DFT results

ZnO(000-1) with a NbPd3 overlayer was studied in DFT (r2SCAN), where its areal energy density of the interface equals 0.75 J/m^2.

Pt3Sn(111)/tetragonal zirconia-structured HfO2(101) was studied in r2SCAN+rVV10 with HSE06 band edges, where its electron injection barrier equals 2.84 eV.

the ZrO2/largely disordered NiTi interface, with 2 interfacial O atoms per nm² was studied in DFT (r2SCAN) (remark: a learned potential made the glass; this method failed its lab check), where its effective work function equals 3.749 eV.

Within HSE06 with spin–orbit coupling, the Ge/HgxZn1−xS (x = 0.4375) heterojunction on a (110) GaAs substrate (remark: this method failed a lab check: barrier for electrons) is found to have a CBO (second layer − the first layer) of -0.538 eV.